compound  symmetry  system  method  remark  result
amorphous In-Zn oxide (In:Zn = 1:5)  -  O atom (bonded to 4 Zn; 2.77 Å from the defect) at interstitial H (charge -1; as a hydroxyl; nearest metals Zn at 2.4 Å, Zn at 2.5 Å, Zn at 2.5 Å, Zn at 2.6 Å and Zn at 2.7 Å)  DFT (r2SCAN)  not checked against measurements; a learned potential made the glass; metals trap two of the electrons, and in HSE06 such forms are almost never as stable as charge +1; includes a lasting rearrangement of the glass; without the cell's charged background, about 0.2 eV higher per unit of positive charge; with the core hole its sign may differ  initial-state ΔBE(O 1s) vs. the O mean in the defect-free film -0.17 eV; O 1s binding energy shift in the initial-state approximation, relative to the same atom without the defect 0.03 eV
ordered Hf0.5Zr0.5O2  Pc  germanium replacing hafnium (Ge(Hf)), polar orthorhombic phase, Hf and Zr in alternate (001) planes, charge +1, spin 1/2, about C1 symmetry, nucleus: Zr with 7 O at 2.01 to 2.39 Å, 2.39 Å from the atom with the most spin  DD-PBE0 on HSE06 geometries  the isotropic part is numerically unsure by about 3 MHz; the isotropic part lacks core polarization  ⁹¹Zr isotropic hyperfine coupling constant 3.10 MHz
isolated neutral Ne–Ti diatomic system  -  lowest electronic state found, spin-unrestricted  scalar-relativistic ωB97M-V  unlike r2SCAN's  net number of unpaired spins at a separation of 0.125 Å 0.00; net number of unpaired spins at a separation of 0.15 Å 0.00; net number of unpaired spins at a separation of 1.8 Å 2; net number of unpaired spins at a separation of 2 Å 2; net number of unpaired spins at a separation of 2.2 Å 2; net number of unpaired spins at a separation of 2.4 Å 2
an O vacancy near the interface of amorphous SiO2 on amorphous InGaZnO4  -  2.2 Å into the amorphous InGaZnO4 from interface 2, total charge +1, reaction: H in the O vacancy → the vacancy + H on a nearby anion  HISS + transition-state theory with a kT/h prefactor  one path at one site in one model; not checked against measurements  log10(k_forward [s⁻¹]), ZPE included, at 125 °C -5.4; log10(k_forward [s⁻¹]), ZPE included, at 400 °C 2.3
the reaction SiIN(C(CH3)(NCH3))(CH3)* → Me-amd* + SiI* on Ni-terminated δ-Ni2Si(100) (axes b < a < c)  -  Me-amd: N,N'-dimethylacetamidinate  rev-vdW-DF2  -  r(N···Si) of the scissile bond in the transition structure 2.83 Å; ν_imag of the transition state (magnitude, slab frozen) 123 cm^-1; Bader charge on the adsorbate in the transition state (net) -0.08 e; E_ZPE(TS) − E_ZPE(IS) -0.02 eV
gaseous OsCl4⁺  -  doublet, cation of: osmium tetrachloride  r2SCAN-D4//ωB97X-D3(BJ)  -  quartet–doublet electronic energy gap (E_Q − E_D) 0.16 eV
low-density non-crystalline InGaZnO4 (mass density 5.53 g/cm³)  -  12 O atoms (those within 4 Å of the defect) at an O vacancy holding one H (charge -1; as H on metal; the missing O was bonded to 2 In and 1 Ga; nearest metals Ga at 2.0 Å, In at 2.6 Å, In at 2.9 Å, Ga at 2.9 Å and Zn at 3.3 Å)  DFT (r2SCAN)  not checked against measurements; a learned potential made the glass; metals trap two of the electrons, and in HSE06 such forms are almost never as stable as charge +1; without the cell's charged background, about 0.2 eV higher per unit of positive charge  mean initial-state chemical shift in O 1s binding energy with respect to the same sites in the defect-free host 0.10 eV
palladium (Pd)  Fm-3m  twinned slab bounded by two (111) twin boundaries three interplanar spacings apart, both faces together  RPBE on r2SCAN geometries  not checked against measurements  fault energy per unit area 124 mJ/m²
amorphous In-Ga-Zn-O (In:Ga:Zn = 3:1:1)  -  O atom (bonded to 3 In and 1 Ga; 3.68 Å from the defect) at interstitial H (charge -1; as H on metal; nearest metals In at 1.8 Å, Ga at 1.8 Å, In at 3.1 Å, Ga at 3.1 Å and In at 3.4 Å)  DFT (r2SCAN)  such values missed their lab check; a learned potential made the glass; usually not the lowest form at this charge; the sign means little, as η is near 1  C_Q (e²qQ/h) of ¹⁷O -2.48 MHz; EFG asymmetry parameter η 1
elementary step CH3CHC(O)CCHCHC* + * → CH3CC(O)CCHCHC* + H* on Ir(111)  -  -  optB88-vdW//rev-vdW-DF2  not checked against measurements  ΔE_r (each adsorbed species calculated separately) 0.07 eV
gas-phase ion-pair formation e⁻ + AsH2(SiMe3) → AsH(SiMe3)⁺ (rearranged) + H⁻ + e⁻  -  -  B2GP-PLYP-D3(BJ)//ωB97X-D3(BJ)  not checked against measurements  reaction threshold energy from thermochemistry at 0 K 9.94 eV
α-cristobalite SiO2(101) with 4.9 single silanols per nm²  -  etch step (*CH2)(*O)2SiF + HF(g) + H2O(g) → (*CH2)(*O)SiF2 + *OH + H2O(g) (HF breaking the Si-O back bond, with H2O as the proton's relay; CH2 in place of one of the site's O neighbours), 1.63 nm² cell  HSE06-D3(BJ)//r2SCAN+rVV10 with a ωB97M-V cluster correction  not checked against measurements; a better way to the gas may need less  desorption energy of the gas-phase product 0.49 eV
clean GaAs(001)-β2(2×4)  -  reaction In(CH3)3(g) → In(CH3)2* + CH3* (dissociative adsorption; In(CH3)2 goes to the As atom and CH3 to the Ga atom) at a threefold atom at the trench's edge and the dimer atom that it bears (bare Ga and bare As), 2.55 nm² cell  r2SCAN+rVV10  not checked against measurements  adsorption energy of the reactant before it reacts (negative values mean binding) -0.71 eV; reaction energy relative to the separated reactants -1.91 eV
niobium subnitride (Nb2N)  P-31m  copper replacing niobium (Cu(Nb))  optB86b-vdW on r2SCAN geometries  not checked against measurements  defect formation energy of dissolved Cu, chemical potentials fixed by bulk Cu and bulk Nb 2.62 eV
tetragonal (P42/nmc) HfO2 with Al on 6.25% of the cation sites and compensating vacancies on 1.56% of the O sites  -  clamped to the polar phase's (001) plane at 0% biaxial strain, in its own lowest orientation, one quasi-random Hf30Al2O63 cell  DFT (r2SCAN)  the same calculation in r2SCAN+rVV10 missed its lab check; the tetragonal cell is distorted, and is tetragonal only on average  energy relative to the polar orthorhombic Pca2_1 film 24.3 meV per formula unit
the reaction 3/4 WSi2(s) + WF6(g) → 7/4 W(s) + 3/2 SiF4(g)  -  -  r2SCAN+rVV10//rev-vdW-DF2  this method missed its lab check, putting depositions too far uphill  ΔE_el for the reaction -4.36 eV; Gibbs free energy change at 200 °C for gaseous reactants and products each at 1 bar -4.69 eV; Gibbs free energy change at 300 °C for gaseous reactants and products each at 1 bar -4.76 eV; Gibbs free energy change at 400 °C for gaseous reactants and products each at 1 bar -4.83 eV
gas-phase dissociative ionization e⁻ + HfCl3(NHMe) → HfCl2(NHMe) + Cl⁺ + 2 e⁻  -  -  CCSD(T)//ωB97X-D3(BJ)  not checked against measurements  reaction threshold energy from thermochemistry at 0 K 18.17 eV
the reaction MoCp(CO)2(NO)(g) + 2 O2(g) → Mo(s) + 7 CO(g) + 5/2 H2(g) + 1/2 N2(g)  -  -  optB88-vdW//rev-vdW-DF2  this method missed its lab check, putting depositions too far uphill  ΔE_el for the reaction -1.77 eV; Gibbs free energy change at 200 °C for gaseous reactants and products each at 1 bar -7.45 eV; Gibbs free energy change at 300 °C for gaseous reactants and products each at 1 bar -8.46 eV; Gibbs free energy change at 400 °C for gaseous reactants and products each at 1 bar -9.48 eV
copper (Cu)  Fm-3m  glide on (110) with slip vector 1/2[1-10]  PBEsol on r2SCAN geometries  not checked against measurements  γ_us (normal relaxation only) 797 mJ/m²
electron-attachment-induced dissociation of gaseous OsI into I⁻ and a neutral osmium atom  -  -  PBE0-D3(BJ)//ωB97X-D3(BJ)  not checked against measurements; includes a large, rough spin-orbit shift  reaction threshold energy from thermochemistry at 0 K -0.39 eV
isolated neutral Ne–Ag diatomic system  -  lowest electronic state found, classical scattering by the repulsive part of the potential, Ne striking Ag at rest, by laboratory energy  scalar-relativistic r2SCAN  not checked against measurements  stopping cross section due to elastic nuclear collisions at 119 eV 104 eV Å²; stopping cross section due to elastic nuclear collisions at 356 eV 183 eV Å²; stopping cross section due to elastic nuclear collisions at 1187 eV 303 eV Å²; stopping cross section due to elastic nuclear collisions at 3561 eV 426 eV Å²
HfO2 (amorphous, 6.7 surface OH per nm²)  -  surface Hf atom (bonded to 6 O, and to N of the adsorbate; 3.3 Å below the adsorbate-free surface's top heavy atom) beside intact adsorbed N2O, coverage 0.84 per nm²  HSE06 ΔSCF on r2SCAN+rVV10 geometries  its lab check passed, but had no case like this; one small patch, and a learned potential made the glass; its calibration, in a metal, may not carry over; less sure for a transition metal in a compound  Hf 4f7/2 core-level binding energy (CLBE, from the surface's pre-adsorption vacuum level, aligned to one measured peak) 20.85 eV
reaction in water of the HF2⁻ anion with the silicon nitride model compound SiF3-NHSiH3 to break the Si–N bond  -  3 further explicit waters, etchant at 1 mol/L, associative path  ωB97M-V/C-PCM//B3LYP-D4  this method missed its lab check; in ωB97M-V/SMD it lies below a neighboring minimum, so is no barrier from that side  G_rel of the 2nd TS (H transfer, 25 °C, reference: reactants at infinite separation) -5.3 kJ mol⁻¹
SiCl4 adsorbed on AlN(10-10) with one OH on each top Al and one H on each top N  -  coverage 1.08 per nm², intact  HSE06-D3//r2SCAN+rVV10  not checked against measurements; the surface is metastable, as it has a lower form; at best metastable, as a reacted form is lower in r2SCAN+rVV10  E_ads (negative for stable adsorption) -0.75 eV
vanadium metal (V)  Im-3m  interstitial nitrogen (N(i)), most stable site, N next to 6 V  DFT (r2SCAN)  run without spin, though r2SCAN would give the crystal moments  smallest ħω of the three localized N modes in a rigid host lattice 65 meV; intermediate ħω of the three localized N modes in a rigid host lattice 65 meV; vibrational quantum hν of N in a rigid host (stiffest of three modes) 91 meV
the reaction Ta((CH3)3CN)(N(CH3)2)3(g) + 3 [Al(CH3)2Cl]2(g) → Al3Ta(s) + 3 Al(CH3)Cl2(g) + CH3C(CH2)CH3(g) + 3 CH3NCH2(g) + 3/2 C2H4(g) + HCN(g) + 2 H2(g) + 5 CH4(g)  -  -  ωB97M-V with measured sublimation enthalpies and rev-vdW-DF2's formation energy of the solid  this method missed its lab check  298 K reaction enthalpy 8.57 eV
indium monophosphide (InP)  -  yttrium replacing indium (Y(In)), with the pure elements as reservoirs  r2SCAN+rVV10 with HSE06 band edges  not checked against measurements  formation energy for E_F in the middle of the band gap -1.35 eV; preferred defect charge q with the electron chemical potential at mid-gap 0.00 e
Ge(100) (2×1) reconstructed surface with every dimer atom capped by one H  -  reaction GeCl4 → GeCl3* + Cl*, 1.28 nm² cell, gas at 10 Pa  transition-state theory on rev-vdW-DF2//r2SCAN+rVV10  this method missed its lab check on sticking probabilities; from a constrained structure, not a true saddle; with estimated vibrations  Arrhenius activation energy E_a with the adsorbed state as initial state, T = 250 °C 0.79 eV; base-10 logarithm of the unimolecular rate constant from the adsorbed state in s⁻¹ at 250 °C 4.8; log10 of the backward rate constant (s⁻¹) at 250 °C 0.8; log10 of the one-way (forward) rate per site in s⁻¹ at 250 °C, with no reverse reaction -4.8
the gas-phase dissociative ionization e⁻ + WF5(OEt) → WF4(OEt) + F⁺ + 2 e⁻  -  -  r2SCAN-D4//ωB97X-D3(BJ)  not checked against measurements  reaction threshold energy from thermochemistry at 0 K 22.85 eV
complexation of aqueous [TaO(OH)3(H2O)2] by NH3 to form [TaO(NH3)(OH)3(H2O)] with loss of H2O  -  -  r2SCAN-D4/SMD//B3LYP-D4 with 12 explicit outer waters  not checked against measurements, and ωB97M-V/SMD's mean absolute error on binding constants is 1.8 log units  log_10 K (25 °C) 3.3
tetragonal tungsten silicide  -  -  r2SCAN + Boltzmann transport with electron-phonon scattering  this method missed its lab check on Hall coefficients for a constant mean free path  initial slope dρ_H/dB of the ordinary Hall resistivity for B ∥ a at 295 K (negative if electron-like) -4.85 ×10⁻¹⁰ m³/C; low-field ordinary Hall coeff. (295 K, B ∥ c, n-type negative) 40.6 ×10⁻¹⁰ m³/C; directionally averaged low-field Hall coefficient R_0 at T = 295 K 10.3 ×10⁻¹⁰ m³/C; lattice-scattering-limited Hall mobility at 295 K based on averages over directions 95 cm²/Vs
LaPtGe  I41md  r2SCAN structure  LAK + Boltzmann transport with a constant mean free path  the same calculation in r2SCAN missed its lab check  initial slope dρ_H/dB of the ordinary Hall resistivity for B ∥ a at 295 K (negative if electron-like) 3.29 ×10⁻¹⁰ m³/C; low-field ordinary Hall coeff. (295 K, B ∥ c, n-type negative) 0.123 ×10⁻¹⁰ m³/C; directionally averaged low-field Hall coefficient R_0 at T = 295 K 2.23 ×10⁻¹⁰ m³/C